DFT results

Crystal	System	Method	Remark	⁹¹Zr anisotropic hyperfine coupling constant b (A∥ = a + 2b) [MHz]
m-zirconium(IV) oxide	O vacancy paired with an O vacancy, charge +1, spin 1/2, on the O site with 4 Zr at a mean 2.21 Å and the O site with 3 Zr at a mean 2.09 Å, about C1 symmetry, nucleus: Zr with 7 O at 2.06 to 2.27 Å, 3.41 Å from the atom with the most spin	r2SCAN on HSE06 geometries	hardly checked against measurements for such a metal; the orbital term is left out, and may be large; the isotropic part lacks core polarization; in a test radical the isotropic part was over 25% off the all-electron value	-0.36